Crystal, Symmetry, Case, Method, Remark, Result
Rb2TeO2F4, #87, "(101) slab, 15.3-Å-thick slab", HISS+SOC, -, ionization energy 8.4 eV
Ba2CaPbTi4O12, #42, -, DFT-HSE06, -, volume 12 Å³ per atom
Y3PSb2, #139, -, PET-OMAD-S (machine-learned potential), without LO-TO splitting, highest zone-center phonon 289 cm⁻¹
Zr2ZnSi (zirconium zinc silicide), #38, "(010) slab, 7.6-Å-thick slab", vdW-DF3-opt2, -, work function 4.0 eV
Y2Cu2GeSn, #156, "neutral yttrium-site vacancy (site 1 of 2), 24-site supercell, all Δμ = 0 relative to the elemental phases", BEEF-vdW, doubtful: it includes the strain energy of another functional's geometry, formation energy 2.9 eV
BaSr3Rh2H10 (barium strontium rhodium hydride), #25, -, DFT-HSE06, -, volume 14 Å³ per atom
orthorhombic CsMnO4, -, "(001) slab, 7.9-Å-thick slab", SG4, -, ionization energy 7.1 eV
InAl2AsSb2, #1, "neutral antimony-site vacancy (next to 1 Al and 3 In), 48-site supercell, all Δμ = 0 relative to the elemental phases", DFT (LDA), doubtful: it includes the strain energy of another functional's geometry, formation energy 2.0 eV
La2ScGe2 (lanthanum scandium germanide), #127, "(100) slab, 14.9-Å-thick slab", HISS+SOC, -, density of states within about 0.2 eV of the Fermi level 0.504 states/eV per atom
intermetallic IrCu2Al9, #123, "neutral iridium-site vacancy, calculated in a cell of 48 atoms", DFT-PBEsol, -, density of states within about 0.4 eV of the Fermi level 0.350 states/eV per atom
Sn3Ge13 (tin germanide), #8, "neutral tin-site vacancy (site 2 of 3), calculated in a cell of 32 atoms", DFT-HSE06, -, calculated gap between filled and empty levels 0.000 eV
In6Ga2As4SbP3, Fmm2, -, DFT-PBEsol, -, formation energy -0.2 eV per atom
In3Ga2PSb4, #44, -, WC, -, density of states within about 0.2 eV of the Fermi level 0.035 states/eV per atom
CuAl2Se3I, #8, "cadmium atom occupying a copper lattice site, 16.7% Cd doping", DFT-HSE06, -, calculated widest gap near the Fermi level 2.188 eV; calculated gap between filled and empty levels 0.000 eV
ZrBrCl, P21/m, -, HSE03, doubtful, electron effective mass 0.63 electron masses
K2TaSnO6 (potassium tantalum tin oxide), #225, "germanium atom occupying a tin lattice site, sublattice concentration 1/4", DFT-HSE06, -, density of states within about 0.4 eV of the Fermi level 0.390 states/eV per atom
HfZr3N, Pm-3m, -, DFT (LDA), -, calculated band gap 0.0 eV
Sc2InS (scandium indium sulfide), -, "(11-20)-cut slab, around 9 Å in thickness, indices relative to the ordered structure's axes, outermost S exchanged for Te", DFT-r2SCAN, -, density of states within about 0.2 eV of the Fermi level 0.695 states/eV per atom
intermetallic Pt7Ag, #225, "neutral platinum-site vacancy (next to 2 Ag and 10 Pt), calculated in a cell of 32 atoms", HISS, -, density of states within about 0.4 eV of the Fermi level 0.787 states/eV per atom
L12 Ni3Sn, -, "niobium atom occupying a tin lattice site, sublattice concentration 1/8", DFT-HSE06, -, substitution energy -0.5 eV
Sc3ZrO6 (scandium zirconium oxide), #11, "bromine atom occupying an oxygen lattice site (site 2 of 6), sublattice concentration 1/24", DFT-r2SCAN, -, density of states within about 0.4 eV of the Fermi level 0.109 states/eV per atom
intermetallic Sr2Au, #58, "(001) slab, 6.7-Å-thick slab", DFT-PBEsol, -, density of states within about 0.2 eV of the Fermi level 0.738 states/eV per atom
Sc2RuZn2, I4/mmm, "Mg substituting for Zn, 1 in 10", MACE-MPA-0 (machine-learned potential), -, substitution energy 0.3 eV
intermetallic Zr6InAl, #200, "neutral aluminum-site vacancy, 32-site supercell, all Δμ = 0 relative to the elemental phases", DFT-r2SCAN, -, formation energy 3.8 eV
intermetallic Mo2Zn, #164, "(10-10) slab, 7.7-Å-thick slab", DFT-r2SCAN, -, density of states within about 0.2 eV of the Fermi level 0.847 states/eV per atom
Hf3ZrO, P1, "N substituting for O (next to 5 Hf and 1 Zr), 1 in 6", DFT-r2SCAN, -, lattice constant a 5.626 Å; lattice constant b 6.062 Å; lattice constant c 6.062 Å; mean distance from the doped site to its 6 nearest neighbours 2.228 Å; change in volume per atom 0.202 %
intermetallic Sc2Cu2Bi, #127, "(101) slab, 10.0-Å-thick slab", MACE-MPA-0 (machine-learned potential), -, surface energy 1.0 J/m²
YNiF5 (yttrium nickel fluoride), #15, "(100) slab, 8.1-Å-thick slab", DFT-PBEsol, not the ground state, ionization energy 6.7 eV
Mg2CdS2Se, Cmc21, -, DFT-PBEsol, -, lowest optical phonon at the zone centre (negative if imaginary) 49.53 cm⁻¹
Ca3Pd2As4, C2/m, "(001) surface, 16.1 Å film", HSE12s+SOC, -, work function 4.4 eV
intermetallic Co3Ni8, #12, "(100) slab, 11.3-Å-thick slab", DFT-HSE06, -, density of states within about 0.2 eV of the Fermi level 0.270 states/eV per atom; spin polarisation near the Fermi level -16.64 %; largest spin moment on one atom 2.234 μB
ZnSiN2, #160, "neutral zinc self-interstitial, 28-site supercell, all Δμ = 0 relative to the elemental phases", r2SCAN+D3(BJ), -, formation energy 5.2 eV